DFT results

Task: estimate the LAK on r²SCAN geometries result for an O atom (bonded to 1 In and 2 Ga; 2.07 Å from the defect) at an O vacancy holding two H (charge +2; as one H on metal and a hydroxyl; the missing O was bonded to 1 Ga and 3 Zn; nearest metals Zn at 1.8 Å, Zn at 1.9 Å, Zn at 2.7 Å, Ga at 3.1 Å and In at 3.4 Å) in am-InGaZnO4 (remark: such values missed their lab check; a learned potential made the glass).
Answer: oxygen-17 quadrupolar coupling C_Q 5.00 MHz

Task: estimate the r2SCAN result for an O atom (bonded to 2 Ga and 2 Zn; 2.84 Å from the defect) at an O vacancy (charge +2; the missing O was bonded to 2 In and 2 Zn; nearest metals Zn at 2.3 Å, In at 2.5 Å, Zn at 2.6 Å, In at 3.1 Å and In at 3.3 Å) in amorphous In-Ga-Zn-O (In:Ga:Zn = 4:2:3) (remark: such values missed their lab check; a learned potential made the glass).
Answer: oxygen-17 quadrupolar coupling C_Q 3.26 MHz and quadrupolar asymmetry parameter ηQ 0.31

Task: estimate the r2SCAN result for an O atom (bonded to 1 In and 2 Ga; 3.20 Å from the defect) at an O vacancy (charge 0; the missing O was bonded to 3 In and 1 Ga; nearest metals In at 1.9 Å, In at 2.2 Å, In at 2.5 Å, Ga at 3.1 Å and Ga at 3.5 Å) in In-Ga-O in the amorphous phase (In:Ga at. ratio 3:1) (remark: such values missed their lab check; a learned potential made the glass; it may ionize in a larger cell; includes a lasting rearrangement of the glass).
Answer: oxygen-17 quadrupolar coupling C_Q 5.67 MHz and quadrupolar asymmetry parameter ηQ 0.43

Task: estimate the LAK on r²SCAN geometries result for an O atom (bonded to 1 Ga and 3 Zn; to 1 Ga and 2 Zn without the defect; 2.41 Å from the defect) at an O vacancy holding one H (charge -1; as H on metal; the missing O was bonded to 1 Ga and 2 Zn; nearest metals Zn at 1.6 Å, Zn at 1.7 Å, Zn at 2.1 Å, Zn at 2.2 Å and Zn at 3.3 Å) in amorphous In-Ga-Zn-O (In:Ga:Zn = 1:1:4) (remark: such values missed their lab check; a learned potential made the glass; it may ionize in a larger cell; metals trap two of the electrons, and in HSE06 such forms are almost never as stable as charge +1; includes a lasting rearrangement of the glass).
Answer: oxygen-17 quadrupolar coupling C_Q 1.94 MHz

Task: estimate the HSE06 on r²SCAN geometries result for an O atom (bonded to 1 Ga and 3 Zn; 3.55 Å from the defect) at interstitial H (charge -1; as a hydroxyl; nearest metals Ga at 2.3 Å, Ga at 2.5 Å, Ga at 2.6 Å, Zn at 3.1 Å and Zn at 3.1 Å) in Ga-Zn-O in the amorphous phase (Ga:Zn at. ratio 1:2) (remark: such values missed their lab check; a learned potential made the glass; metals trap two of the electrons, and in HSE06 such forms are almost never as stable as charge +1).
Answer: oxygen-17 quadrupolar coupling C_Q -3.16 MHz

Q: What does LAK on r²SCAN geometries give for an O atom (bonded to 3 In at 2.09 to 2.18 Å) in amorphous In-Ga-Zn oxide (In:Ga:Zn = 10:1:1) (defect-free, quenched sample 1) (remark: such values missed their lab check; a learned potential made the glass)?
A: The oxygen-17 quadrupolar coupling C_Q is 4.26 MHz.

Task: estimate the LAK on r²SCAN geometries result for an O atom (bonded to 2 In and 1 Zn; 3.76 Å from the defect) at interstitial H (charge +1; as a hydroxyl; nearest metals In at 2.3 Å, Zn at 2.5 Å, In at 2.6 Å, In at 2.6 Å and In at 2.9 Å) in amorphous In-Zn oxide (In:Zn = 1:1) (remark: such values missed their lab check; a learned potential made the glass; the sign means little, as η is near 1).
Answer: oxygen-17 quadrupolar coupling C_Q -3.65 MHz

Q: What does r2SCAN give for an O atom (bonded to 2 In and 1 Ga; 3.20 Å from the defect) at an O vacancy holding one H (charge +1; as H on metal; the missing O was bonded to 2 In and 1 Ga; nearest metals In at 1.8 Å, In at 2.0 Å, Ga at 2.8 Å, In at 3.6 Å and Ga at 3.7 Å) in In-Ga-O in the amorphous phase (In:Ga at. ratio 1:1) (remark: such values missed their lab check; a learned potential made the glass; includes a lasting rearrangement of the glass)?
A: The oxygen-17 quadrupolar coupling C_Q is 5.28 MHz and the quadrupolar asymmetry parameter ηQ is 0.52.

Q: What does HSE06 on r²SCAN geometries give for an O atom (bonded to 3 In and 1 Zn at 1.97 to 2.23 Å) in amorphous In-Ga-Zn-O (In:Ga:Zn = 3:1:2) (no defects, quench #4) (remark: such values missed their lab check; a learned potential made the glass)?
A: The oxygen-17 quadrupolar coupling C_Q is 1.43 MHz.

Q: What does LAK on r²SCAN geometries give for an O atom (of a hydroxyl; neighbours Zn at 2.09 Å (which has 4 O), In at 2.19 Å (6 O), In at 2.20 Å (6 O); H at 0.998 Å; 1.0 Å from the defect) at interstitial H (charge +1; as a hydroxyl; nearest metals In at 2.6 Å, Zn at 2.7 Å, In at 2.7 Å, In at 2.7 Å and In at 2.8 Å) in amorphous In-Ga-Zn-O (In:Ga:Zn = 2:1:2) (remark: such values missed their lab check; a learned potential made the glass; the sign means little, as η is near 1)?
A: The oxygen-17 quadrupolar coupling C_Q is -4.83 MHz and the quadrupolar asymmetry parameter ηQ is 0.75.

Task: estimate the HSE06 on r²SCAN geometries result for an O atom (bonded to 2 In, 1 Ga and 1 Zn; 3.84 Å from the defect) at interstitial H (charge +1; as a hydroxyl; nearest metals Ga at 2.3 Å, Ga at 2.5 Å, Zn at 2.6 Å, In at 2.7 Å and Zn at 3.2 Å) in amorphous In-Ga-Zn-O (In:Ga:Zn = 2:2:1) (remark: such values missed their lab check; a learned potential made the glass).
Answer: oxygen-17 quadrupolar coupling C_Q -2.93 MHz

Q: What does r2SCAN give for an O atom (neighbours Zn at 1.94 Å (which has 4 O), Zn at 1.95 Å (4 O), Zn at 1.97 Å (3 O), Zn at 2.01 Å (3 O); 2.65 Å from the defect) at an O vacancy (charge 0; the missing O was bonded to 4 Zn; nearest metals Zn at 1.5 Å, Zn at 1.8 Å, Zn at 2.0 Å, Zn at 2.4 Å and Zn at 3.2 Å) in In-Zn-O in the amorphous phase (In:Zn at. ratio 1:5) (remark: such values missed their lab check; a learned potential made the glass)?
A: The oxygen-17 quadrupolar coupling C_Q is 2.20 MHz and the quadrupolar asymmetry parameter ηQ is 0.83.

Task: estimate the HSE06 on r²SCAN geometries result for an O atom (bonded to 2 In and 1 Ga; 3.47 Å from the defect) at an O vacancy (charge +2; the missing O was bonded to 3 In and 1 Ga; nearest metals Ga at 2.1 Å, In at 2.3 Å, In at 2.4 Å, In at 2.8 Å and Zn at 2.9 Å) in amorphous In-Ga-Zn oxide (In:Ga:Zn = 3:2:1) (remark: such values missed their lab check; a learned potential made the glass; includes a lasting rearrangement of the glass).
Answer: oxygen-17 quadrupolar coupling C_Q 5.96 MHz

Q: What does LAK on r²SCAN geometries give for an O atom (bonded to 2 In, 1 Ga and 1 Zn at 1.99 to 2.15 Å) in amorphous In-Ga-Zn-O (In:Ga:Zn = 2:1:1) (no defects, quench #1) (remark: such values missed their lab check; a learned potential made the glass)?
A: The oxygen-17 quadrupolar coupling C_Q is 0.53 MHz.

Q: What does r2SCAN give for an O atom (bonded to 3 In at 2.05 to 2.19 Å) in amorphous In2O3 (defect-free, quenched sample 3) (remark: such values missed their lab check; a learned potential made the glass)?
A: The oxygen-17 quadrupolar coupling C_Q is 4.82 MHz and the quadrupolar asymmetry parameter ηQ is 0.10.

Q: What does HSE06 on r²SCAN geometries give for an O atom (bonded to 1 In and 3 Ga; 2.99 Å from the defect) at an O vacancy holding one H (charge +1; as H on metal; the missing O was bonded to 3 Ga; nearest metals Ga at 1.8 Å, Ga at 1.8 Å, Ga at 2.2 Å, Ga at 3.5 Å and Ga at 3.9 Å) in In-Ga-O in the amorphous phase (In:Ga at. ratio 1:5) (remark: such values missed their lab check; a learned potential made the glass)?
A: The oxygen-17 quadrupolar coupling C_Q is -3.10 MHz.